| Compound | Space group | System | Method | Remark | Result |
|---|---|---|---|---|---|
| Cu3NiTe4 (copper nickel telluride) | P-43m, #215 | - | HSEsol | - | D(E) averaged from about 0.4 eV below to about 0.4 eV above EF 0.498 states/eV per atom |
| Ti4ZnN2 (titanium zinc nitride) | Cmcm, #63 | neutral Zn antisite on the Ti site (14-fold site), 42-atom cell | SG4 | - | D(E) averaged from about 0.4 eV below to about 0.4 eV above EF 0.490 states/eV per atom |
| rock-salt MoC | - | - | LAK | - | D(E) averaged from about 0.4 eV below to about 0.4 eV above EF 0.624 states/eV per atom |
| MgAu7Al2 | Fmmm | - | DFT-r2SCAN | - | D(E) averaged from about 0.4 eV below to about 0.4 eV above EF 0.281 states/eV per atom |
| Sc3ZrO (scandium zirconium oxide) | Cm, #8 | neutral Zr vacancy (12-fold site), 30-atom cell | DFT (LDA) | - | D(E) averaged from about 0.4 eV below to about 0.4 eV above EF 1.125 states/eV per atom |
| Cu | - | substitutional Bi, 1 in 27 | DFT-PBEsol | doubtful | D(E) averaged from about 0.4 eV below to about 0.4 eV above EF 0.326 states/eV per atom |
| TaPd2 | Immm | Sn substituting for Ta, 1 in 9 | r2SCAN+SOC | - | D(E) averaged from about 0.4 eV below to about 0.4 eV above EF 0.539 states/eV per atom |
| YbRh6P4 | P3 | - | DFT-PBEsol | - | D(E) averaged from about 0.4 eV below to about 0.4 eV above EF 1.644 states/eV per atom |
| La2Zn4SnGe3 (lanthanum zinc tin germanide) | C222, #21 | - | DFT-r2SCAN | - | D(E) averaged from about 0.4 eV below to about 0.4 eV above EF 0.364 states/eV per atom |
| Bi2O2Te | I4/mmm | Sn substituting for Bi, 1 in 10 | DFT-PBEsol | - | D(E) averaged from about 0.4 eV below to about 0.4 eV above EF 0.202 states/eV per atom |
| La2Rh3AuGa4 intermetallic | P-4m2, #115 | neutral O interstitial, 30-atom cell | HSE12s | - | D(E) averaged from about 0.4 eV below to about 0.4 eV above EF 0.522 states/eV per atom |
| HfZr3Ti4N4 (hafnium zirconium titanium nitride) | Pm, #6 | neutral N vacancy (next to 4 Ti and 2 Zr), 24-atom cell | DFT-HSE06 | - | D(E) averaged from about 0.4 eV below to about 0.4 eV above EF 0.419 states/eV per atom |
| Ruddlesden-Popper K3Cu2F7 | - | - | DFT-r2SCAN | - | D(E) averaged from about 0.4 eV below to about 0.4 eV above EF 0.182 states/eV per atom; spin polarization near the Fermi level -99.29 %; largest local spin magnetic moment μ_spin 0.774 Bohr magnetons |
| SrAg8Ga4 | C2/m | - | DFT-HSE06 | - | D(E) averaged from about 0.4 eV below to about 0.4 eV above EF 0.260 states/eV per atom |
| NbMoS2Se2 | Imm2 | - | rVV10 | - | D(E) averaged from about 0.4 eV below to about 0.4 eV above EF 0.405 states/eV per atom |
| β-Hg | I4/mmm, #139 | - | DFT-HSE06 | doubtful | D(E) averaged from about 0.4 eV below to about 0.4 eV above EF 0.187 states/eV per atom |